Simulation summary

Calculations on ordered Bi2Te2.5Se0.5 in #160 with PBE+D3(BJ) (remark: doubtful: the cell and its end members may not have kept one structure) yield a formation energy referenced to the R-3m phases of Bi2Te3 and Bi2Se3 of 9.106 meV/atom.

With r2SCAN+D3(BJ), we obtain for ordered Bi2Te1.5Se1.5 in #166 (remark: doubtful: the cell and its end members may not have kept one structure) a formation energy referenced to the R-3m phases of Bi2Te3 and Bi2Se3 of 10.77 meV/atom.